When a neutral vacant Sb site (Va<sub>Sb</sub>) (next to 3 B) in InB<sub>4</sub>Sb<sub>5</sub> in #8 (pure-element reservoirs, 30-atom supercell) is calculated with DFT-PBEsol, the defect formation enthalpy ΔH<sub>f</sub> is 0.29 eV.
We ran PET-MAD-S 1.6 (machine-learned potential) on Li<sub>2</sub>RaSnSe<sub>4</sub> in #121 and found that its B<sub>0</sub> is 37 GPa.
We ran MS-PBEl on Bi substituting for Mo (Bi<sub>Mo</sub>) (site 2 of 2) in TaMo<sub>3</sub>Se<sub>8</sub> in #44 (1 out of 6) (remark: doubtful: it includes the strain energy of another functional's geometry) and found that its substitution energy E<sub>sub</sub> is 4.71 eV.
We ran SevenNet-0 (machine-learned potential) on the Pt<sub>2</sub>NiAl<sub>4</sub>(10-10) surface in #166 (6.0 Å slab) and found that its surface energy γ is 1.32 J m-2.
When the Nb<sub>2</sub>Pt(101) surface in #140 (12.0 Å slab) is calculated with HISS (remark: doubtful: it includes the strain energy of another functional's geometry), the surface energy γ is 2.77 J m-2.
When the ScCu<sub>4</sub>P<sub>2</sub>(11-20) surface in #166 (3.9 Å slab) is calculated with hybrid DFT (HSE06), the electron work function is 4.32 eV.
When Ga substituting for Au (6-fold site) in Au3Sb2 in P21/c (1 in 18) is calculated with DFT (r2SCAN), the substitution energy E<sub>sub</sub> is -0.23 eV.
We ran EV93 on Mg<sub>6</sub>CuZn in #139 and found that its average DOS within approximately ±0.2 eV of the Fermi level is 0.372 states/eV per atom.